Within PBEsol on rescaled r2SCAN geometries, an isolated [0001] wire in vacuum, 1.02 nm in diameter, of tantalum heminitride (P-3m1) (30 atoms/cell, cell formula Ta20N10) (remark: functionals differ widely on its moments) is found to have a maximum atomic magnetic moment of 0.07 μB, a minimum local magnetic moment (negative if antiparallel to the largest) of -0.01 μB and a sum of local magnetic moments per 30-atom cell of 0.40 μB.

Within PBEsol on rescaled r2SCAN geometries, an isolated [110] wire in vacuum, 0.48 nm in diameter, of ditungsten nitride (I41/amd) (9 atoms/cell, cell formula W6N3) (remark: partly reconstructed from the ideal cut; functionals differ widely on its moments) is found to have a maximum atomic magnetic moment of 0.00 μB.

An isolated [110] wire in vacuum, 0.99 nm in diameter, of Os2Al3 (I4/mmm) (25 atoms/cell, cell formula Al15Os10) was studied in DFT (r2SCAN) (remark: partly reconstructed from the ideal cut; magnetic here, unlike the bulk, perhaps spuriously; functionals differ widely on its moments; another spin state competes), where its maximum atomic magnetic moment equals 0.40 μB, its minimum local magnetic moment (negative if antiparallel to the largest) equals -0.01 μB and its sum of local magnetic moments per 25-atom cell equals 1.09 μB.

Within RPBE on rescaled r2SCAN geometries, an isolated [100] wire in vacuum, 0.57 nm in diameter, of osmium monosilicide (Pm-3m) (6 atoms/cell, cell formula Os3Si3) (remark: functionals differ widely on its moments; its moments gain little, and may vanish with more k-points) is found to have a maximum atomic magnetic moment of 0.06 μB, a minimum local magnetic moment (negative if antiparallel to the largest) of -0.01 μB and a sum of local magnetic moments per 6-atom cell of 0.12 μB.

Within DFT (r2SCAN), brittle cleavage along a (100) sheet of Al solutes occupying Mo lattice sites in molybdenum (Im-3m) (1 Al per 4 primitive in-plane unit cells (planar density 2.52 × 10¹⁴ cm⁻²), electrically neutral cell, fracture plane between layers initially 1.58 Å apart) (remark: r2SCAN probably overstates the clean faces' magnetism) is found to have a max. atomic magnetic moment (rigid opening displacement δ = 2.2 Å) of 0.57 μB and a largest local moment μ_max in the unrelaxed, widely separated halves of 0.95 μB.

A free-standing (100) nanofilm (thickness 0.18 nm) of trimolybdenum silicide (Pm-3n) (1 atomic layer, Mo/Si termination on both faces) was studied in PBEsol on rescaled r2SCAN geometries (remark: partly reconstructed from the ideal cut; functionals differ widely on its moments), where its maximum atomic magnetic moment equals 0.00 μB.

A free-standing 1.14 nm thick (110) film of WSi2 (I4/mmm) (5 atomic layers, with 5.6 F atoms/nm² adsorbed in an ordered layer on the top face) was studied in PBEsol on rescaled r2SCAN geometries (remark: functionals differ widely on its moments), where its maximum atomic magnetic moment equals 0.00 μB.

Within DFT (r2SCAN), a free-standing (11-20) nanofilm (thickness 0.68 nm) of ruthenium metal (P63/mmc) (5-atomic-layer slab, ordered H adsorption on the top side at a coverage of 5 × 10¹⁴ atoms/cm²) (remark: magnetic here, unlike the bulk, perhaps spuriously; functionals differ widely on its moments) is found to have a maximum atomic magnetic moment of 1.08 μB, a minimum local magnetic moment (negative if antiparallel to the largest) of -1.00 μB and a sum of local magnetic moments per 11-atom cell of 0.12 μB.

Within RPBE on rescaled PBEsol geometries, an isolated [110] wire in vacuum, 0.46 nm in diameter, of nickel (Fm-3m) (4 atoms in one repeat length) is found to have a maximum atomic magnetic moment of 0.88 μB, a minimum local magnetic moment (negative if antiparallel to the largest) of 0.82 μB and a sum of local magnetic moments per 4-atom cell of 3.40 μB.

Within DFT (r2SCAN), an isolated [110] wire in vacuum, 1.67 nm in diameter, of metallic rhodium (Fm-3m) (43 atoms in one repeat length) (remark: magnetic here, unlike the bulk, perhaps spuriously; functionals differ widely on its moments) is found to have a maximum atomic magnetic moment of 0.81 μB, a minimum local magnetic moment (negative if antiparallel to the largest) of -0.79 μB and a sum of local magnetic moments per 43-atom cell of 0.74 μB.

Within DFT (r2SCAN), brittle cleavage along a (001) sheet of Mn solutes occupying Mo lattice sites in moly disilicide (I4/mmm) (C11b structure, Mn sheet of 2.44 nm⁻² or 1 per 4 primitive surface cells, uncharged cell, fracture plane between atomic layers spaced 1.33 Å, Si outermost on each face) is found to have a max. atomic magnetic moment (rigid opening displacement δ = 2.2 Å) of 2.75 μB and a largest local moment μ_max in the unrelaxed, widely separated halves of 2.82 μB.

Within RPBE on rescaled r2SCAN geometries, a free-standing (110) nanofilm (thickness 0.24 nm) of ScAl (Pm-3m) (1-atomic-layer slab) (remark: the relaxation wasn't fully converged) is found to have a maximum atomic magnetic moment of 0.18 μB, a minimum local magnetic moment (negative if antiparallel to the largest) of 0.02 μB and a sum of local magnetic moments per 2-atom cell of 0.20 μB.

(0001) cleavage through a layer of interstitial O in cobalt metal (P63/mmc) (1 O per 4 primitive in-plane unit cells (planar density 4.78 × 10¹⁴ cm⁻²), electrically neutral cell, fracture plane between layers initially 1.98 Å apart) was studied in DFT-PBEsol, where its max. atomic magnetic moment (rigid opening displacement δ = 0.25 Å) equals 1.74 μB, its max. atomic magnetic moment (rigid opening displacement δ = 0.45 Å) equals 1.76 μB, its max. atomic magnetic moment (rigid opening displacement δ = 0.65 Å) equals 1.78 μB, its max. atomic magnetic moment (rigid opening displacement δ = 0.9 Å) equals 1.78 μB, its max. atomic magnetic moment (rigid opening displacement δ = 1.4 Å) equals 1.82 μB and its max. atomic magnetic moment (rigid opening displacement δ = 2.2 Å) equals 1.84 μB.

A free-standing 0.49 nm diameter [001] nanowire of Ta2Si (I4/mcm) (6 atoms per repeat, as Ta4Si2) was studied in DFT (r2SCAN) (remark: magnetic here, unlike the bulk, perhaps spuriously; another spin state competes), where its maximum atomic magnetic moment equals 0.00 μB.

Brittle cleavage along a (111) sheet of La solutes occupying Ir lattice sites in iridium (Fm-3m) (1 La per 4 primitive in-plane unit cells (planar density 3.91 × 10¹⁴ cm⁻²), electrically neutral cell, fracture plane between layers initially 2.22 Å apart) was studied in DFT (r2SCAN) (remark: r2SCAN probably overstates the clean faces' magnetism), where its largest local moment μ_max in the unrelaxed, widely separated halves equals 0.33 μB.

An isolated [010] wire in vacuum, 0.49 nm in diameter, of Cu3Al (Pmmn) (repeat unit Al2Cu6 (8 atoms), axes chosen so that a is shorter than b) was studied in DFT (r2SCAN) (remark: magnetic here, unlike the bulk, perhaps spuriously; another spin state competes), where its maximum atomic magnetic moment equals 0.02 μB, its minimum local magnetic moment (negative if antiparallel to the largest) equals 0.01 μB and its sum of local magnetic moments per 8-atom cell equals 0.14 μB.

Within DFT (r2SCAN), cleavage along the (100) plane of potassium tantalum oxide (Pm-3m) (cubic perovskite, cut between planes 2.00 Å apart, K–O-terminated on one side and Ta–O-terminated on the other) (remark: may depend on the slab's thickness) is found to have a largest local moment μ_max in the unrelaxed, widely separated halves of 0.31 μB.

Within RPBE on rescaled r2SCAN geometries, an isolated [0001] wire in vacuum, 1.01 nm in diameter, of niobium disilicide (P6222) (36 atoms/cell, cell formula Nb12Si24) (remark: partly reconstructed from the ideal cut; functionals differ widely on its moments; its moments gain little, and may vanish with more k-points) is found to have a maximum atomic magnetic moment of 0.00 μB.

An isolated [0001] wire in vacuum, 0.58 nm in diameter, of titanium (P63/mmc) (7 atoms in one repeat length) was studied in RPBE on rescaled r2SCAN geometries (remark: partly reconstructed from the ideal cut; a lower magnetic state may have been missed), where its maximum atomic magnetic moment equals 1.41 μB, its minimum local magnetic moment (negative if antiparallel to the largest) equals -0.94 μB and its sum of local magnetic moments per 7-atom cell equals 1.57 μB.

A free-standing 0.74 nm diameter [0001] nanowire of Re (P63/mmc) (13 atoms per repeat) was studied in PBEsol on rescaled r2SCAN geometries, where its maximum atomic magnetic moment equals 0.20 μB, its minimum local magnetic moment (negative if antiparallel to the largest) equals -0.04 μB and its sum of local magnetic moments per 13-atom cell equals 1.34 μB.

Within DFT (r2SCAN), brittle cleavage along a (111) sheet of Sn solutes occupying Ge lattice sites in germanium (Fd-3m) (1 Sn per 4 primitive in-plane unit cells (planar density 1.79 × 10¹⁴ cm⁻²), electrically neutral cell, fracture plane between layers initially 2.46 Å apart) is found to have a max. atomic magnetic moment (rigid opening displacement δ = 2.2 Å) of 0.27 μB and a largest local moment μ_max in the unrelaxed, widely separated halves of 0.30 μB.

Within RPBE on rescaled r2SCAN geometries, a free-standing 0.42 nm diameter [001] nanowire of ZrSi2 (Cmcm) (3 atoms per repeat, as ZrSi2) (remark: another spin state competes) is found to have a maximum atomic magnetic moment of 0.73 μB, a minimum local magnetic moment (negative if antiparallel to the largest) of -0.01 μB and a sum of local magnetic moments per 3-atom cell of 0.73 μB.

An isolated [110] wire in vacuum, 0.8 nm in diameter, of hafnium mononitride (Fm-3m) (14 atoms/cell, cell formula Hf7N7) was studied in DFT (r2SCAN) (remark: magnetic here, unlike the bulk, perhaps spuriously; another spin state competes), where its maximum atomic magnetic moment equals 0.47 μB, its minimum local magnetic moment (negative if antiparallel to the largest) equals -0.26 μB and its sum of local magnetic moments per 14-atom cell equals 0.47 μB.

A free-standing 0.43 nm thick (111) film of OsAl (Pm-3m) (5 atomic layers, both faces Al-terminated) was studied in PBEsol on rescaled r2SCAN geometries (remark: functionals differ widely on its moments), where its maximum atomic magnetic moment equals 0.00 μB.